We ran DFT-PBEsol on TaFeO₄ (F222) (remark: doubtful) and found that its electron effective mass is 8.70 m_e.
In the lab, MgTe (β, wurtzite, P63mc) shows a static permittivity of 6.1. We ran PBEsol+D3(BJ)-ATM on MgTe (F-43m) and found that its static dielectric constant is 8.
When SeTe2 (P1) (+1% biaxial strain in the (001) plane) is calculated with r²SCAN+D3(BJ), the energy relative to the unstrained cell is 1.172 meV/atom and the mean in-plane stress, positive in tension is 0.573 GPa.
When TiZrHfN₂ (R3m) is calculated with hybrid DFT (HSE06), the calculated band gap is 0.0 eV.
When Ni₃La₂P₄ (P-4m2) is calculated with DFT (r2SCAN), the resistivity at 300 K is 48 μΩ cm.
We ran DFT (r2SCAN) on InAl₃ZnCdO₈ (Cm) and found that its electron effective mass is 0.30 m_e.
When MgGa2Te4 (I-4) is calculated with DFT-PBEsol, the calculated smallest direct gap is 1.500 eV.
We ran DFT (r2SCAN) on Zn₅S₂Se₃ (Imm2) (-2.4% uniaxial strain along [010]) and found that its static dielectric constant is 9.